Au$_{2}$Cu$_{3}$Ga$_{2}$ [C2/m, no. 12] by DFT (r2SCAN) -> CIE 1976 lightness 86, colour parameter a* 1, CIE b* 6, C* value in CIELAB color space 6